First-principles data

Formula; Symmetry; Functional; Remark; ΔEf [eV per atom]; experiment
t-PtBi2; -; LDA; -; -0.2; -
Ti5SnN6; C2/m; revPBE; doubtful: it includes the strain energy of another functional's geometry; -1.0; -
Ti2NbMoC4; R3m; PET-OMat-S (machine-learned potential); -; -0.6; -
HfMo2N3; P-3m1; WC; doubtful: it includes the strain energy of another functional's geometry; -0.9; -
Sr3MnFeO6; R-3c; PBE+U; -; -2.6; -
ordered HgS0.75Se0.25; P3m1; MACE-MPA-0 (machine-learned potential); -; -0.2; -
AlPO4; Pnma; r²SCAN; -; -2.9; AlPO4 (phase not stated): formation enthalpy = -1733.8 kJ/mol (single crystal, 298 K)
MoSnTe4; P2/m; rSCAN; doubtful: it includes the strain energy of another functional's geometry; -0.1; -